formula & system & functional & remark & result \\
\hline
bilayer WSi$_2$N$_4$ in the parallel AbBcBbA BcCaCcB configuration & with +4% biaxial strain applied, stacking notation starts at the bottom, capitals mark anions & r2SCAN+rVV10 & not checked against measurements & interlayer distance between facing atomic planes 2.973 Å; dipole potential step (upper vacuum relative to lower vacuum) 205.0 mV; interlayer shear mode (SM) frequency for rigid layers 17.7 cm^-1; interlayer breathing frequency ω$_{LB}$ in the rigid-layer model 28.9 cm^-1; average electrostatic potential at the top-layer atoms relative to the bottom-layer atoms 200.3 mV; interlayer electron transfer (bottom to top) -4.28 ×10¹² cm⁻² \\
a parallel bilayer of CdI2-type ZnBr2 on SnS2 in AbC AbC stacking & sites lettered from the bottom, anions in capitals, strained to a common lattice & LDA & not checked against measurements & interlayer distance between facing atomic planes 2.997 Å; dipole potential step (upper vacuum relative to lower vacuum) 167.4 mV; interlayer shear mode (SM) frequency for rigid layers 17.4 cm^-1; interlayer breathing frequency ω$_{LB}$ in the rigid-layer model 30.8 cm^-1 \\